Calculated properties

Cs2Mg3H8 in No. 12 / r2SCAN shifted to the HSE06 gap / refractive index at 589 nm (at 9° from c) 1.78 / refractive index at 589 nm (nearly perpendicular to the bc plane) 1.80 / refractive index at 589 nm (along b) 1.81
CsPmIn2Br6 in No. 146 / r2SCAN+rVV10 shifted to the HSE06 gap / refractive index at 589 nm (across c) 2.08 / refractive index at 589 nm (along c) 2.04